First-principles data

We ran r²SCAN on Ca2Pd7 (space group R-3m) and found that its avg. Bader charge (Ca) is 1.43 e and its avg. Bader charge (Pd) is -0.41 e. When Pb2SSe (space group R-3m) is calculated with r2SCAN+rVV10, the avg. Bader charge (Pb) is 1.00 e, the avg. Bader charge (Se) is -0.95 e and the avg. Bader charge (S) is -1.05 e. We ran r2SCAN+rVV10 on AmFrSe4 (space group P4/nbm) and found that its avg. Bader charge (Fr) is 0.80 e, its avg. Bader charge (Am) is 1.60 e and its avg. Bader charge (Se) is -0.60 e. When F2Pd (space group Pbca) is calculated with r²SCAN, the avg. Bader charge (Pd) is 1.19 e and the avg. Bader charge (F) is -0.59 e. When MoTa2Ti (space group P4/mmm) is calculated with r²SCAN, the avg. Bader charge (Ti) is 0.92 e, the avg. Bader charge (Ta) is -0.12 e and the avg. Bader charge (Mo) is -0.69 e. When Ba3Ga2Ge2 (space group C2/m) is calculated with r²SCAN, the avg. Bader charge (Ba) is 1.18 e, the avg. Bader charge (Ga) is -0.59 e and the avg. Bader charge (Ge) is -1.18 e. We ran r²SCAN on FeGa2MnPd4 (space group P4/mmm) and found that its avg. Bader charge (Mn) is 0.91 e, its avg. Bader charge (Fe) is 0.72 e, its avg. Bader charge (Pd) is -0.65 e and its avg. Bader charge (Ga) is 0.48 e. When Hf2N (space group P42/mnm) is calculated with r²SCAN, the avg. Bader charge (Hf) is 1.01 e and the avg. Bader charge (N) is -2.02 e. When La5Sn2Zn (space group I4/mcm) is calculated with r²SCAN, the avg. Bader charge (La) is 0.98 e, the avg. Bader charge (Zn) is -1.60 e and the avg. Bader charge (Sn) is -1.65 e. When As2Ca3O8 (space group C2/m) is calculated with r²SCAN, the avg. Bader charge (Ca) is 1.64 e, the avg. Bader charge (As) is 2.81 e and the avg. Bader charge (O) is -1.32 e. We ran r²SCAN on SnB4O7 (space group Pmn21) and found that its avg. Bader charge (Sn) is 1.55 e, its avg. Bader charge (B) is 2.44 e and its avg. Bader charge (O) is -1.62 e. When Al7Cu5La (space group Imm2) is calculated with r²SCAN, the avg. Bader charge (La) is 1.19 e, the avg. Bader charge (Cu) is -1.09 e and the avg. Bader charge (Al) is 0.62 e. When Ge5Li4O12 (space group P-1) is calculated with r²SCAN, the avg. Bader charge (Li) is 0.91 e, the avg. Bader charge (Ge) is 2.50 e and the avg. Bader charge (O) is -1.34 e. When GaPdSn (space group Pnma) is calculated with r²SCAN, the avg. Bader charge (Pd) is -0.67 e, the avg. Bader charge (Ga) is 0.31 e and the avg. Bader charge (Sn) is 0.36 e. When Sr10Mg5WMo4O30 (space group P-1) is calculated with r²SCAN, the avg. Bader charge (Sr) is 1.64 e, the avg. Bader charge (Mg) is 1.76 e, the avg. Bader charge (W) is 3.13 e, the avg. Bader charge (Mo) is 2.87 e and the avg. Bader charge (O) is -1.33 e. When CeZn (space group Pm-3m) is calculated with r²SCAN, the avg. Bader charge (Ce) is 1.06 e and the avg. Bader charge (Zn) is -1.06 e.